First-principles data

LDA run on P42/nmc tetragonal Hf0.5Zr0.5O2:(Sc,H), Sc on 6.25% of cation sites, H on 3.12% of anion sites, zero stress, one Hf15Zr15Sc2O62H2 special quasirandom structure (SQS) (remark: not checked against measurements) finished: pseudocubic short-axis length = 5.010 Å, intermediate axis length of the pseudocubic unit cell = 5.011 Å, longest pseudocubic lattice constant = 5.093 Å
PBEsol ΔSCF on r²SCAN+rVV10 geometries run on uncovered (111) face of platinum, surface Pt atom (bonded to 9 Pt, and to O of the adsorbate; 0.1 Å above the adsorbate-free surface's top heavy atom) beside the adsorbed product of the step AlMe2(OiPr) → AlMe(OiPr)* + Me*, adsorbate coverage of 0.94 per nm² (remark: its lab check passed, but had no case like this; the program warned about the relaxation's electronic state; the product may have lower forms) finished: Pt 4f7/2 core-level binding energy relative to EF (calibrated against one experimental peak) = 71.06 eV, EB(Pt 4f7/2) − EB(substrate Pt 4f7/2) = 0.00 eV
r2SCAN run on amorphous indium gallium zinc oxide with an atomic ratio of In:Ga:Zn = 2:3:1, In atom (neighbours O at 2.01, 2.05, 2.05 and 2.14 Å; nearest metal Ga at 3.25 Å; 2.36 Å from the defect) at an O vacancy (charge +2; the missing O was bonded to 3 In; nearest metals In at 2.2 Å, In at 2.4 Å, In at 2.7 Å, Ga at 2.8 Å and Zn at 3.3 Å) (remark: not checked against measurements; a learned potential made the glass; without the cell's charged background, about 0.2 eV higher per unit of positive charge; with the core hole its sign may differ) finished: initial-state ΔBE(In 1s) vs. the In mean in the defect-free film = 0.24 eV, initial-state indium 1s core-electron binding energy minus that of the same atom without the defect = 0.60 eV
HSE06-D3(BJ) on r²SCAN+rVV10 geometries run on 5-layer stack of H-MoTe2 in AbA BcB AbA CaC AbA stacking, site letters run upward through the stack, cations lowercase and anions uppercase (remark: not checked against measurements) finished: potential step (top vacuum minus bottom vacuum) = 2.2 mV, out-of-plane 2D polarization (positive upward) = 0.019 pC/m
LAK on r²SCAN geometries run on amorphous Ga-Zn oxide (Ga:Zn = 5:1), O atom (bonded to 3 Ga; 2.35 Å from the defect) at interstitial H (charge -1; as a hydroxyl; nearest metals Ga at 2.4 Å, Ga at 2.5 Å, Ga at 2.6 Å, Ga at 3.1 Å and Ga at 3.2 Å) (remark: such values missed their lab check; a learned potential made the glass; metals trap two of the electrons; includes a lasting rearrangement of the glass) finished: C_Q (e²qQ/h) of ¹⁷O = 5.53 MHz
r²SCAN ΔSCF on r²SCAN+rVV10 geometries run on bare Co(0001), surface Co atom (bonded to 9 Co, and to Cl and W of the adsorbate; 0.1 Å above the adsorbate-free surface's top heavy atom; one of 4 alike) beside reacted WCl6 (split into Cl4W (on Co) and 2 × Cl (on Co)), coverage 1.19 per nm² (remark: its lab check passed, but had no case like this; its calibration, in a metal, may not carry over; other products may be lower; about the mean of a spin-split line) finished: Co 2p3/2 core-level binding energy relative to EF (calibrated against one experimental peak) = 778.23 eV
B3LYP-D4/C-PCM run on the aqueous oxidation of the Cd-Te bond of Cd(OH)(H2O)2-TeH (a cluster model of CdTe) by Br2, 3 further explicit waters, etchant at 1 mol/L, multistep oxidation (remark: this method missed its lab check; rough, as its top isn't a saddle; the metal has fewer neighbors than in many solids, so may react far more easily than its film; the metal may hold too few waters; ωB97M-V's barriers on metals are below measured ones) finished: Gibbs free energy at 25 °C of the upper point relative to the lower point (points taken from the ωB97M-V barrier) = 7.1 kJ mol⁻¹
HSE06 run on ordered Hf0.5Zr0.5O2 (Pc), defect pair of a C-for-O substitution and a Sr-for-Hf substitution (C_O–Sr_Hf), polar orthorhombic phase, Hf and Zr in alternate (001) planes, charge -1, spin 1/2, on the O site with 2 Hf and 1 Zr at a mean 2.11 Å, about C1 symmetry, nucleus: O with 2 Hf at 2.16 to 2.46 Å and 2 Zr at 2.18 to 2.19 Å, 2.65 Å from the atom with the most spin finished: ¹⁷O HFC principal value Aii (lowest in magnitude) = -9.84 MHz, ¹⁷O A-tensor eigenvalue of intermediate magnitude = -10.1 MHz, oxygen-17 hyperfine interaction tensor eigenvalue farthest from zero = -23.1 MHz, A_iso^core(¹⁷O) = 3.31 MHz
transition-state theory with Eckart tunneling on ωB97M-V//ωB97X-D3(BJ) run on bimolecular gas-phase exchange SnH2Cl2 + AlH3 → SnH3Cl + AlH2Cl (remark: not checked against measurements; part of the path wasn't followed, so the barrier may be higher; overstated, as the saddle lies below the reactants) finished: log10 k_HPL at 100 °C (k in cm³/molecule/s) = -9.4, log10 k_HPL at 200 °C (k in cm³/molecule/s) = -9.4, log10 k_HPL at 300 °C (k in cm³/molecule/s) = -9.6, log10 k_HPL at 400 °C (k in cm³/molecule/s) = -10.0
PW6B95-D3(BJ)//ωB97X-D3(BJ) run on the product complex of the gas-phase ligand exchange SiBr4 + AlI3 → SiBr3I + AlBrI2, singlet (remark: not checked against measurements) finished: H − H(separated reactants) at 298 K = -38.3 kJ mol⁻¹
r²SCAN+rVV10 run on amorphous phase of Zr2Al2O7, reaction Zr-O + HBr → Zr-Br + H-O of one molecule with one Zr-O bond, at a representative 2.19 Å Zr–O bond, with the attacked Zr coordinated by 7 O, and the leaving O by 1 Al and 3 Zr at 101°, 105° and 114° to that bond (remark: a learned potential made the glass; other bonds change too; the highest of 2 saddles; the attacked bond doesn't fully break) finished: change in zero-point energy from the isolated gas molecule and empty glass to the transition state = 0.07 eV
r²SCAN on r²SCAN+rVV10 geometries run on Mo(110) with half a monolayer of O adsorbed at three-fold hollows in a (2×1) pattern, O atom (bonded to C and Si; one of 2 alike) of intact adsorbed Si(OEt)4, adsorbate coverage of 0.89 per nm² (remark: at best metastable, as a reacted form is lower) finished: atoms-in-molecules (AIM) charge on O in the ground state = -1.39 e
r²SCAN+rVV10 run on bare Si(100) in the p(2×2) buckled-dimer reconstruction, Cl atom (in Cl3Si; bonded to Si; one of 3 alike) of the adsorbed product of the step SiCl3* → SiCl2* + Cl* (earlier: Si2Cl6 dissociates at its bond to SiCl3; SiCl3 = trichlorosilyl), adsorbate coverage of 0.85 per nm² (remark: the product may have lower forms) finished: Cl-Si bond distance = 2.07 Å, vertical position with respect to the top non-H surface atom prior to adsorption = 1.7 Å
PBEsol ΔSCF on r²SCAN+rVV10 geometries run on hydroxylated wurtzite ZnO(0001), with 5.6 bridging OH per nm², Cl atom (in ClHOSn; bonded to Sn) of the adsorbed product of the step O-SnCl3* + H2O → O-SnCl2(OH)* + HCl (earlier: SnCl4 binds at O-H and loses Cl as HCl), coverage 0.92 per nm² (remark: its lab check passed, but had no case like this; the slab has an unscreened polarization field; the slab's own field lowers the top's lines by roughly 0.2 eV against the substrate's; the product may have lower forms; less sure, as electrons probably drifted into a level that the hole pulls down) finished: Cl 2p3/2 core ionization energy (relative to the vacuum level of the surface with no adsorbate, calibrated using one experimental peak) = 202.24 eV
r2SCAN run on cubic ruthenium monosilicide (RuSi) (Pm-3m), vacancy-assisted Ti migration, substitutional on the Si site, paired with V_Si (remark: not checked against measurements; activation energies built on it missed their lab check) finished: migration energy for three-dimensional diffusion = 4.09 eV, energy of the highest solute–vacancy exchange transition state above the lowest-energy solute–vacancy pair = 4.09 eV
r2SCAN run on romarchite (stannous oxide), defect pair of interstitial H and interstitial H (H_i–H_i), charge +2, C1 symmetry, local vibrational mode: the 5th highest of 6, a bend or wag of H across its bond to O (remark: the structure may be metastable in r2SCAN) finished: fraction of the mode's kinetic energy on the defect H atom that is farther from its nearest O = 0.93, fraction of the mode's kinetic energy on one O atom 0.99 Å from the defect H atom = 0.05, inclination of the vibrational motion to the crystallographic c direction for the defect hydrogen whose closest oxygen is farther away = 48 °